cubic Cs2TlTiCl6 [Fm-3m], Ru incorporated on the Ti sublattice, 1 in 4; DFT (PBEsol); largest spin moment on one atom: 0.619 μB
CrRh2, (010) film, about 14 Å thick ({10-10} on the underlying hexagonal axes), with Ni for the outermost Rh; DFT (PBEsol); work function: 5.15 eV
tetragonal MnAuZn2 [I-4m2]; DFT (PBEsol); net magnetic moment: 0.90 μB per atom
tetragonal ZnCo2O4 [I41/amd], Ni incorporated on the Co sublattice, 1 in 8; DFT (r2SCAN) (remark: doubtful: it includes the strain energy of another functional's geometry); substitution energy: 0.87 eV
RuAl8, thin (100)-oriented layer, about 13 Å thick ({110} on the underlying cubic axes), with Co for the outermost Al; N12; density of states within about 0.2 eV of the Fermi level: 0.748 states/eV per atom; spin polarisation near the Fermi level: -6.03 %; largest spin moment on one atom: 0.528 μB
hexagonal MnNiSn [P63/mmc]; rMS-RPBEl; density of states within about 0.2 eV of the Fermi level: 0.597 states/eV per atom; spin polarisation near the Fermi level: -51.98 %; largest spin moment on one atom: 3.679 μB
monoclinic W3MoSSe7 [Pm], neutral Se vacancy (site 2 of 7), 24-atom cell, from the pure elements; r2SCAN+rVV10; formation energy: 3.34 eV
β-As2Te3 [R-3m], 2D sheet, 2 layers; HISS+SOC; computed band gap: 0.69 eV [observed: bulk As2Te3 (amorphous): optical gap = 0.83 eV (298 K, Tauc gap)]
delta-FeAl3Si2 [Pbcn], Ga incorporated on the Al sublattice (10-fold site), 1 in 12; hybrid DFT (HSE06) (remark: doubtful: it includes the strain energy of another functional's geometry); substitution energy: 0.32 eV
cubic Fr2NiCl6 [Fm-3m]; EV93; birefringence (extraordinary less ordinary index): 0.000
hexagonal Mg3RhAl3Si2 [P-62m]; HISS (remark: doubtful); density of states within about 0.2 eV of the Fermi level: 0.324 states/eV per atom
tetragonal Nb2Rh3Zn(110) [P4/mmm], 4.1 Å film; HISS; computed band gap: 0.00 eV
Cs2Se, thin (010)-oriented layer, about 10 Å thick, with Tl for the outermost Cs; DFT (PBEsol); ionization potential: 4.32 eV
CdHg4Te5 [I-4m2]; Stillinger-Weber (force field); lowest optical phonon at the zone centre (negative if imaginary): 30.51 cm⁻¹
orthorhombic NaCuF3(001) [Pnma], 5.4 Å film; hybrid DFT (HSE06) (remark: doubtful: two programs disagree under PBEsol); net magnetic moment: 0.20 μB per atom
monoclinic Hf2ZrO [C2]; MACE-MPA-0 (machine-learned potential); shear modulus (Hill average): 67.94 GPa; Young's modulus (Hill average): 179.8 GPa; highest zone-centre vibration of the computed cell: 389.6 cm⁻¹; energy of mixing from Zr3O and Hf3O in the P6322 structure: 2.818 meV/atom; Poisson's ratio (Hill average): 0.323; longitudinal speed of sound in a polycrystal: 4.864 km/s
tetragonal VMo(101) [P4/nmm], 10.9 Å film; MS-B86bl (remark: doubtful: it includes the strain energy of another functional's geometry); surface energy: 3.10 J/m²
triclinic MgBi4O8 [P-1]; CAM-B3LYP; computed widest gap near the Fermi level: 4.386 eV; computed gap between filled and empty levels: 4.386 eV
orthorhombic YGa2AlN4 [Pmm2]; hybrid DFT (HSE06); computed widest gap near the Fermi level: 2.806 eV; computed gap between filled and empty levels: 2.806 eV
tetragonal BaZn2Bi2 [I4/mmm], neutral interstitial Ba, 25-atom cell; DFT (r2SCAN); largest shift of a host atom: 2.394 Å
rhombohedral CsIF6(11-20) [R-3], 12.2 Å film; PET-MAD-S 1.6 (machine-learned potential); surface energy: 0.06 J/m²
orthorhombic Fe7Co [Pmmm], Ga incorporated on the Co sublattice, 1 in 4; DFT (PBEsol); density of states within about 0.4 eV of the Fermi level: 0.876 states/eV per atom; spin polarisation near the Fermi level: 19.09 %; net spin moment of the cell: 67.44 μB; largest spin moment on one atom: 2.409 μB
trigonal Sn3GeSSe7 [P3m1], neutral antisite S on the Sn sublattice (site 3 of 3), 48-atom cell; SCAN+rVV10; computed widest gap near the Fermi level: 0.369 eV; computed gap between filled and empty levels: 0.369 eV
rhombohedral LiScTi2O6 [R3], Bi incorporated on the Ti sublattice (6-fold site), 1 in 8; DFT (PBEsol) (remark: doubtful); computed widest gap near the Fermi level: 1.521 eV
cubic TiTaMoIr [F-43m]; DFT (r2SCAN); density of states within about 0.2 eV of the Fermi level: 0.249 states/eV per atom; mean Fermi velocity: 4.768 10⁵ m/s
In2GaAlSe6 [C2/c], (001) surface, 10.5 Å film; hybrid DFT (HSE06); surface energy: 0.26 J/m²
Zr2Nb, (100) film, about 8 Å thick; v2-sregTM; work function: 3.42 eV
trigonal ScAl5N6 [P3m1], neutral N vacancy (site 2 of 6), 48-atom cell; hybrid DFT (HSE06); computed widest gap near the Fermi level: 1.344 eV; computed gap between filled and empty levels: 0.794 eV; net spin moment of the cell: 1 μB; largest spin moment on one atom: 0.088 μB
tetragonal Ti2Pt9Ge [P4/mmm], Cu incorporated on the Pt sublattice (site 1 of 4), 1 in 18; HSEsol; density of states within about 0.4 eV of the Fermi level: 0.292 states/eV per atom
monoclinic ZnMoO4 [P2/c], Rh incorporated on the Mo sublattice, 1 in 4; DFT (PBEsol) (remark: doubtful: two programs disagree under PBEsol); substitution energy: 6.83 eV
monoclinic Cu5Ge(100) [C2/m], 3.8 Å film; HSE12s; computed band gap: 0.00 eV
tetragonal Pb5SSe3Te [I4mm], neutral Pb vacancy (next to 5 Se and 1 Te), 30-atom cell; DFT (r2SCAN); mean outward shift of the defect site's first shell of neighbours: 0.049 Å; largest shift of a host atom: 0.190 Å